Simulation summary

r²SCAN+rVV10 predicts that the reaction [C5H9O2]* + MoO2Cl2 → Cl* + [C5H9O2]MoO2Cl at a full inhibitor layer of pivalic acid (bound by tBuCOOH + OH* → C5H9O2* + H2O; 2.8 per nm²), less one molecule per cell, on amorphous SiO<sub>2</sub> with 4.1 OH/nm² (1.45 nm² periodic slab model) (remark: one patch of a glass that a learned potential made; the slab has a lower form) has a Bader charge on the reacting Si atom in the transition state of 3.28 e, a Bader charge on the reacting O atom in the transition state of -1.23 e, a Bader charge on the reacting Mo atom in the transition state of 2.62 e and a Bader charge on the reacting Cl atom in the transition state of -0.71 e.